Simulation summary

| Compound | Symmetry | Case | Theory | Remark | Result |
|---|---|---|---|---|---|
| TaW3S3Se5 | Cm | neutral Se vacancy (site 1 of 5), 24-atom cell | hybrid DFT (HSE06) | - | DOS within ~0.4 eV of E_F 0.255 states/eV per atom |
| BaZn2AsSb | P4/nmm | (100) surface, 4.8 Å film | DFT-PBEsol | - | DOS within ~0.2 eV of E_F 0.327 states/eV per atom |
| Ta₃S₄ | P6₃/m, no. 176 | Se substitutional on S (Se(S)) (6-fold site), site fraction 1/16 | DFT (r2SCAN) | - | DOS within ~0.4 eV of E_F 0.378 states/eV per atom |
| Cd4S3Te | Cm | - | PET-OMAD-S+D3(BJ) (machine-learned potential) | - | Debye temperature from elastic constants 165.5 K |
| Au₂Zn₂Al | P2/c, no. 13 | neutral Zn vacancy (V(Zn)) (12-fold site), 30-site supercell | BEEF-vdW | - | DOS within ~0.4 eV of E_F 0.330 states/eV per atom |
| Cd₂SnS₂Se | P3m1, no. 156 | Cl substitutional on Se (Cl(Se)), site fraction 1/4 | DFT (r2SCAN) | doubtful | substitution energy E_sub -0.20 eV |
| BaZnP₂O₇ (barium zinc diphosphate) | P1̄, no. 2 | Rb substitutional on Ba (Rb(Ba)), site fraction 1/4 | BLYP+D3 | - | computed max. energy gap near E_F 4.723 eV; computed E_LUMO − E_HOMO 0.000 eV |
| Pd₅Cu₂Sb(100) surface | I4/mmm, no. 139 | film thickness 8.1 Å | r2SCAN+SOC | - | electron work function 4.76 eV |
| Mg₅IrPd₄(101) surface | P4/mmm, no. 123 | film thickness 9.3 Å | DFT (LDA) | doubtful: it includes the strain energy of another functional's geometry | surface energy σ 2.08 J/m2 |
| VW5Mo6 | Immm | (001) surface, 19.9 Å film | r2SCAN+SOC | - | electron work function 4.72 eV |
| NbPtGe | Pnma | (001) surface, 15.0 Å film | hybrid DFT (HSE06) | doubtful: it includes the strain energy of another functional's geometry | surface energy σ 2.00 J/m2 |
| Cs₂LiSb(010) surface | Cmcm, no. 63 | film thickness 17.5 Å | HISS | - | electron affinity χ 1.70 eV |